DFT results

Formula & Symmetry & Case & Theory & Remark & Result \\
\hline
hydrogen interstitial near the interface between monoclinic ZrO$_2$(001) and amorphous SiO$_2$ & - & 0.7 Å from interface 1 in a-SiO$_2$, bonded to 1 O for q = +1 and to 1 Si for q = -1 & r²SCAN & one site in one model; shallow levels aren't counted; its depth differs with its charge & most stable charge state for E$_F$ at the valence band maximum of monoclinic ZrO$_2$ 1 e; equilibrium charge state q for E$_F$ at the monoclinic ZrO$_2$ CBM -1 e \\
non-crystalline In–Ga–Zn oxide with [In]:[Ga]:[Zn] = 3:1:1 & - & Ga atom (bonded to 5 O; 3.94 Å from the defect) at interstitial H (charge -1; as H on metal; nearest metals In at 1.8 Å, In at 2.2 Å, In at 2.8 Å, Ga at 3.6 Å and In at 3.6 Å) & HSE06 on r2SCAN geometries & such values missed their lab check; a learned potential made the glass; the structure isn't a minimum in HSE06; usually not the lowest form at this charge; includes a lasting rearrangement of the glass & ⁷¹Ga quadrupole coupling C_Q (eQV_zz/h) -33.6 MHz \\
a-Al$_2$O$_3$-coated a-InGaZn$_4$O$_7$ & - & added N atom (bonded to 1 O at 1.50 Å, 2 Al at 1.88 to 1.94 Å and 1 Zn at 2.19 Å; 2.1 Å into the amorphous Al2O3 from the interface) at an O vacancy with 2 N in place of 2 O beside it (charge +2; 1.2 Å into the amorphous Al2O3 from the interface) in a stack & PBEsol ΔSCF on HSE06 geometries & atoms' shifts narrowly missed their lab check; one small model of the interface; includes a wider rearrangement of the stack & core-level N 1s binding energy (on a scale that puts the mean O 1s line of the amorphous Al2O3 at 531 eV, calibrated to one measured line of each element) 398.69 eV \\
θ-Al$_2$O$_3$ & - & nitrogen incorporated on the oxygen sublattice, oxygen site having 3 aluminum neighbours, mean distance 1.79 Å, excess of spin-up over spin-down worth 0 μB at charge +1 and 1 μB at charge 0 & r²SCAN & from an extrapolated curve; such values missed their lab check & reorganisation energy λ for q = +1, starting at the q = 0 equilibrium geometry 1.31 eV; Huang–Rhys factor in charge state +1, starting from the geometry of charge state 0 17 \\
HfZrO4 & Pc & Ag on Hf's site, polar orthorhombic phase, Hf and Zr in alternate (001) planes, charge -2, spin 1/2, about C1 symmetry, nucleus: O with 2 Zr at 2.12 to 2.19 Å, 1 Hf at 2.19 Å and 1 Ag at 2.21 Å, 2.21 Å from the atom with the most spin & DD-PBE0 on HSE06 geometries & the sign means little, as η is near 1 & eQV_zz/h at the ¹⁷O nucleus 1.31 MHz \\
amorphous InGaO_x (In/Ga = 1/5) & - & O atom (bonded to 1 In and 2 Ga; 2.67 Å from the defect) at an O vacancy (charge 0; the missing O was bonded to 3 Ga; nearest metals Ga at 1.9 Å, Ga at 2.2 Å, Ga at 2.4 Å, Ga at 2.6 Å and Ga at 3.9 Å) & LAK on r2SCAN geometries & such values missed their lab check; a learned potential made the glass & nuclear quadrupole coupling constant C_Q of ¹⁷O 1.67 MHz \\
m-ZrO$_2$ & - & zirconium self-interstitial, total magnetization (μB): 0 for q = +4, 1 for q = +3 & HSE & an unsure charge correction; the host also self-traps holes; such values missed their lab check & emission FWHM at 0 K for hole capture in charge state +3 0.52 eV \\
Si(110), with one H on each top Si atom & - & etch step (*Si)(*SiH)2SiI + I(g) → (*SiH)2SiI2 + *Si• (I• breaking the Si-Si back bond), 1.25 nm² cell & r2SCAN+rVV10 & this method missed its lab check on barriers; semilocal DFT tends to lower or remove radicals' barriers; without the halogen atom's spin-orbit coupling & energy of the TS referenced to the separated reactants 0.21 eV \\
α-cristobalite SiO$_2$(101) surface with 4.9 single silanol groups per nm² & - & surface O atom (bonded to H and Si, and to Ga of the adsorbate; donating an H bond to O; 0.1 Å below the adsorbate-free surface's top heavy atom) beside the adsorbed product of the step O-GaCl2* + Sb(SiMe3)3 → O-GaCl(Sb(SiMe3)2)* + SiMe3Cl (earlier: GaCl3 monomer binds at O-H and loses Cl as HCl), at a coverage of 0.61/nm² & r2SCAN on r2SCAN+rVV10 geometries & the product may have lower forms; less sure, as electrons probably drifted into a level that the hole pulls down & atoms-in-molecules (AIM) charge on O with the core vacancy present and its charge counted -0.91 e \\
a free-standing (100) film of 6 cation layers cut from polar orthorhombic (Pca21) ZrO2 & - & polar axis c, 1×2 cell, bare, doped with 1 Ba for Zr and 1 O vacancy per 51 Å² cell, dopants in the second cation layer & one-shot HSE06 on r2SCAN+rVV10 orbitals and geometries & not checked against measurements; includes a lasting rearrangement of the host; the k-mesh can miss a band edge & E$_{vac}$ − E$_{VBM}$ at the surface closest to the dopants 8.35 eV; ionisation potential of the surface furthest from the dopants 8.35 eV; E$_{vac}$ − E$_{CBM}$ at the surface near the dopants 3.12 eV; electron affinity of the far surface 3.12 eV; calculated energy gap (counting any surface states) 5.23 eV \\
interstitial O in amorphous In2O3 & - & at a site where it rests at charge 0 as a peroxide ion, with O bonded to In at 2.16 Å, In at 2.22 Å, and O bonded to In at 2.11 Å, In at 2.33 Å, In at 2.53 Å & r²SCAN & a learned potential made the glass; not checked against measurements, and a related check on crystals missed; a single hole may be bound too weakly; one site in one model & (−/0) thermodynamic transition level below the conduction band edge 0.52 eV; (2−/−) thermodynamic transition level below the conduction band edge 0.67 eV; (−/0) thermodynamic transition level above the valence band edge 0.56 eV; (2−/−) thermodynamic transition level above the valence band edge 0.41 eV \\
near-interface V_C at the polar faces of 4H-SiC under nitrided SiO$_2$ & - & d = 3.8 Å into 4H-SiC, interface 1, 4H-SiC (0001) (Si face)/nitrided SiO$_2$ & HSE & one site in one model; a metastable level; this method missed its lab check & 0/-1 trap level above the valence band edge of 4H-SiC 2.67 eV; -1/-2 trap level above the valence band edge of 4H-SiC 2.49 eV \\
amorphous HfAl2O5 & - & one Kr atom, at one cell's bottleneck, in a ring of 4 Al, 1 Hf and 5 O atoms, centred 1 Å from the nearest atom of the undisturbed glass, closest contact Kr to O 2.55 Å & rev-vdW-DF2 on r2SCAN+rVV10 geometries & not checked against measurements; a learned potential made the glass; bonds of the glass change; one of the path's saddles is unconfirmed, so the barrier may be too low; a lower path may be missing; counted from a lower form of the glass & percolation barrier for diffusion through the glass, measured from the deepest site 3.84 eV \\
the reaction CHCHCHCHCCHCH* → CHCHCCHCHCHC* + H* on Ni/Si-terminated NiSi(010) (axes b < a < c) & - & - & harmonic transition-state theory on RPBE//rev-vdW-DF2 & - & decadic logarithm of the forward rate coefficient in s⁻¹ at 200 °C 3.3; decadic logarithm of the forward rate coefficient in s⁻¹ at 300 °C 5.0; decadic logarithm of the forward rate coefficient in s⁻¹ at 400 °C 6.2 \\
cubic Y$_2$O$_3$ & - & yttrium vacancy defect, yttrium site having 6 oxygen neighbours, mean distance 2.28 Å, excess of spin-up over spin-down worth 2 μB at charge +1 and 1 μB at charge 0 & HISS & the carrier changes its orbital on the way; from an extrapolated curve; such barriers missed their lab check, and real ones can be far lower & classical electron capture barrier at charge +1 from the configuration coordinate diagram 2.34 eV \\
germanium (100)-(2×1) with a single hydrogen on each dimer atom, after 4.7 H per nm² are replaced by fluorine & - & removal of one surface atom as GeF(g), in-plane supercell area: 1.28 nm2 & RPBE//r2SCAN+rVV10 & not checked against measurements; an upper bound & E$_{removal}$ (easiest site found, any ligands from the surface) 3.18 eV \\
amorphous GaZnO_x (Ga/Zn = 2/1) & - & Ga atom (bonded to 5 O at 1.86 to 2.03 Å), quenched sample no. 4, free of defects & r2SCAN with semicore states & such values missed their lab check; a learned potential made the glass & ⁷¹Ga quadrupole coupling C_Q (eQV_zz/h) -8.7 MHz \\
aminated monoclinic HfO2(001), with 3.8 bridging NH2 and 3.8 bridging OH per nm² & - & N atom (in C8H25N4Sn; bonded to 2 C and Sn, and to Hf of the surface) of reacted Sn(NMe2)4 (turned into C8H25N4Sn (with H from the slab, on Hf and N)), coverage 0.95 per nm² & PBEsol ΔSCF on r2SCAN+rVV10 geometries & not checked against measurements; the surface is metastable, as it has a lower form; other products may be lower & shift in N 1s binding energy from that of N bonded to 2 C and Sn in tetrakis(dimethylamido)tin(IV) vapour -1.02 eV \\
ferroelectric LiTaO3 & R3c & Nb on Li's site & HSE & - & emission FWHM at 300 K for hole capture in charge state +3 0.75 eV \\
the reaction Ir(hfac)(CO)* → Ir(CO)* + hfac* on Ir(100) & - & hfac: hexafluoroacetylacetonate & RPBE//rev-vdW-DF2 & a bond is so stretched that an adsorbate may be little more than its pieces; the barrier may be too low, as DFT didn't follow the whole path & intrinsic activation energy of the surface step, from the adsorbed reactant 0.73 eV \\
Ta$_4$N$_3$ & #139 & interstitial niobium atom, NaCl-derived structure with ordered structural vacancies & optB86b-vdW on r2SCAN geometries & not checked against measurements & solution energy of Nb relative to bulk Nb 8.57 eV \\
a Si dangling bond (backed by three Si) near the interface of Al2O3 on Si(001) & - & 0.9 Å into the Si from interface 1, the upper (001) face of Si against Al2O3, total charge 0, reaction: Si-H → bare Si + H on a nearby anion & RPBE & one path at one site in one model; the same calculation in HSE06 missed its lab check & E$_a$ (forward) 0.57 eV; reverse reaction barrier 0.53 eV; energy change of the reaction (products minus reactants) 0.04 eV \\
GaAlSb$_2$ & #115 & interstitial oxygen atom, alloy with an ordered atomic arrangement & r2SCAN+rVV10 with HSE06 band edges & a lower state may be missing; spin-orbit coupling matters here, and is left out & (2−/0) thermodynamic transition level above the valence band edge 0.74 eV; (2−/0) thermodynamic transition level below the conduction band edge 0.35 eV \\
atomic F adsorbate on the Al termination of Al$_3$Ti(110) after preadsorption of C to an areal density of 10.7 atoms/nm² & - & periodic surface cell of 1.4 square nanometres & RPBE//rev-vdW-DF2 & the same calculation in rev-vdW-DF2 missed its lab check on clean surfaces; the surface itself rearranges; the layer rearranges into a lower form than its reference; the layer has a lower arrangement that the search missed; may include a further rebuilding of the surface & adsorption energy E$_{ads}$ (negative = bound) -5.97 eV \\
bare (110) surface of RuO$_2$ & - & ordered monolayer of the alcohol C8H18O (R-OH → RO* + H*, R = octyl, H* on a surface anion) & rev-vdW-DF2 & this kind of calculation missed its lab check; r2SCAN+rVV10's magnetism here may be an artefact; at one density or more, protons moved, so the layer isn't quite the equation's product; at one density or more, without spin, though the layer may be magnetic & most stable coverage by energy per molecule (among 2.55, 3.4 and 5.1) 2.55 molecules/nm² \\
zirconium impurity at the (11$\bar{2}$3)[1$\bar{1}$00] symmetric tilt boundary in hexagonal close-packed ruthenium & - & area per solute atom of 0.83 nm² & GGA-PBEsol & only its sign in r2SCAN was checked against measurements & solute-induced change in the work of separation per solute atom in the Rice-Wang model, lowest-energy site on either fracture surface (negative = embrittling) -0.33 eV \\
BaTiO$_3$ (perovskite, 8 f.u. cell, 1 Ta in place of Ti, 1 N in place of O) & - & lowest in energy of the arrangements tried, relaxed to σ$_{ij}$ = 0, Cm space group & GGA-PBEsol & not checked against measurements & lowest zone-centre optical mode frequency (40-atom cell, LO–TO splitting neglected) 96 cm-1; frequency of the highest zone-center optical mode (40 atoms per cell, no LO/TO splitting) 863 cm-1 \\
TaB$_2$ & #191 & vacancy-mediated migration of rhenium, substitutional on the Ta site, paired with V_Ta & r²SCAN & not checked against measurements; the ideal crystal is unstable in this method & solute–vacancy binding energy (positive = attractive) 0.03 eV \\
SiBr surface species on ScSi(010) with Sc and Si in the topmost layer (axis lengths c < a < b) & - & - & rev-vdW-DF2 & this method missed its lab check; an adsorbate has partly split; some starts fell apart, so it may be short-lived & formation energy (gas-phase references: SiH$_4$, HBr, H$_2$) -2.24 eV \\
O vacancy with added 2 F near the interface of SiO2 on Si0.75Ge0.25(001) strained to Si & - & at a depth of 0.3 Å in the Si$_{0.75}$Ge$_{0.25}$ from interface 1 & HSE & one site in one model; includes a wider rearrangement of the stack; not checked against measurements & ΔE(passivation) with F$_2$ molecules as the source or sink of atoms, for ε$_F$ at midgap in Si$_{0.75}$Ge$_{0.25}$ (negative values exothermic) -8.16 eV; passivation reaction energy (negative if exothermic) from 2 HF, releasing H2 (Fermi level at mid-gap of Si0.75Ge0.25) -2.35 eV \\
bare (110) surface of RuAl & - & ordered monolayer of the thiol C11H24S (R-SH → RS* + ½ H2, R = undecyl), coverage 5.32 molecules nm⁻², 2 per surface cell & BEEF-vdW on rev-vdW-DF2 geometries & this kind of calculation missed its lab check; r2SCAN+rVV10's magnetism here may be an artefact; such changes were mostly too negative & work function change upon coating -1.32 eV \\
bare (111)-oriented copper surface & - & S atom (bonded to 4 F, and to Cu of the surface) of intact adsorbed SF4, at a coverage of 1.14/nm² & r2SCAN ΔSCF on r2SCAN+rVV10 geometries & its lab check passed, but had no case like this & BE(S 2p3/2) relative to the Fermi edge with single-line experimental calibration 167.87 eV \\